| Crystal | Space group | System | Method | Mobility of electrons in the cell [cm²/(V s)] | Mobility of holes in the cell [cm²/(V s)] |
|---|---|---|---|---|---|
| Ga2AlTe3 | C2/m | - | AMSET (on r2SCAN's bands) | 168.3 | 33.7 |
| MgGa2GeN4 | Pmn2_1, no. 31 | light: 520, lifetime: 1, gap: HSE06, bands: semilocal | AMSET (on r2SCAN's bands) | 977.7 | 54.0 |
| YAlSe3 | Pm, no. 6 | light: 520, lifetime: 1, gap: G0W0, bands: semilocal | AMSET (on r2SCAN's bands) | 16.2 | 5.9 |
| Ag2Ga2SeS3 | C2, no. 5 | - | AMSET (on r2SCAN's bands) | 338.8 | 25.8 |
| Bi2InSe4I | Cmcm, no. 63 | light: 638, lifetime: 1, gap: HSE06, bands: semilocal | AMSET (on r2SCAN's bands) | 41.8 | 4.2 |
| CdAlSbTe | R3m | light: lamp, lifetime: 1, gap: G0W0, bands: semilocal | AMSET (on r2SCAN's bands) | 1175.7 | 152.7 |
| CuGa3As2Se2 | P-4m2, no. 115 | - | AMSET (on r2SCAN's bands) | 4436.2 | 119.1 |
| TlTaS3 | Pnma | - | AMSET (on r2SCAN's bands) | 10.8 | 8.0 |